According to HSE06, the (110) surface plane of WNi₂ (Immm) (6.4 Å slab) has a theoretical bandgap of 0.0 eV.
According to GAM, CaNi4Sn6 (I-42m) has a theoretical bandgap of 0.0 eV.
At the r²SCAN+D3(BJ)-ATM level, the (100) surface of KAgSe (P4/nmm) (8.9 Å film) shows a theoretical bandgap of 1.0 eV.
According to PBEsol, CuGePSe (R3m) has a theoretical bandgap of 0.0 eV.
According to HISS, the (010) surface plane of Sc₃As₂ (Pnma) (3.9 Å slab) has a theoretical bandgap of 0.0 eV.
According to HSE06, the (101̄0) surface plane of LaAg₃Sb₂ (P3̄m1) (12.0 Å slab) has a theoretical bandgap of 0.0 eV.
According to PBEsol, AgAu3Hg4S4 (P-1) has a theoretical bandgap of 0.4 eV.
According to HSE06, the (010) surface plane of Hf₂ZrRhAu₂Al₃ (Amm2) (17.4 Å slab) has a theoretical bandgap of 0.0 eV.
At the HSE06 level, HfTaVC₂ (R3m) shows a theoretical bandgap of 0.0 eV.
According to HSE06, Sc₂Nb₃C₄ (C2/m) has a theoretical bandgap of 0.0 eV.
At the HISS level, the (100) surface plane of Ag₂SnTe₃ (Cmc2₁) (6.7 Å slab) shows a theoretical bandgap of 1.7 eV. In experiments on bulk Ag2SnTe3 (phase not stated), the band gap is 0.08 eV (thermal gap, transport).
At the sX-LDA level, the (112̄0) surface plane of La₂LuScO₆ (P3m1) (3.7 Å slab) shows a theoretical bandgap of 3.8 eV.
At the HSE06 level, the (100) surface plane of Pb₂SnSSe₂ (Imm2) (8.5 Å slab) shows a theoretical bandgap of 1.4 eV.
At the HSE06 level, a thin film exposing the (101̄0) face of Ti₂Rh₃Cu (~7 Å thick ({211} of the parent cubic lattice)) shows a theoretical bandgap of 0.0 eV.
According to PBEsol, the (010) surface plane of Cs₂PbZn₂S₄ (C2/m) (8.1 Å slab) has a theoretical bandgap of 1.8 eV.
At the HSEsol level, NiBiTe (Pmn2₁) shows a theoretical bandgap of 0.0 eV.
According to HSE06, Sn₂GeSe₄ (C2/m) has a theoretical bandgap of 0.0 eV.
According to HSE06, Fe₃Co₂ (P4/mmm) has a theoretical bandgap of 0.0 eV.
According to PBEsol+SOC, HfTaZr (P3m1) has a theoretical bandgap of 0.0 eV.
At the HSE12s level, a 2D slab of Sn₂PtS₆ (C2/m) (number of layers: 1) shows a theoretical bandgap of 2.5 eV.
At the evGW@r²SCAN level, AgHgSCl (Pmma) (remark: doubtful: the step to a band edge, which was taken from another method's bands, may not hold here) shows a theoretical bandgap of 3.0 eV.
According to r²SCAN, a thin film exposing the (101) face of Mg₅PdAg₄ (approx. thickness: 13 Å, orientation: {510} (parent cubic basis), substitution: Cu for outermost Ag) has a theoretical bandgap of 0.0 eV.
At the HSE12s level, the (0001) surface plane of 1T-Li₂NiO₂ (4.9 Å slab) shows a theoretical bandgap of 3.5 eV.
At the HSE06 level, Fe3Co2Ga (C2/m) shows a theoretical bandgap of 0.0 eV.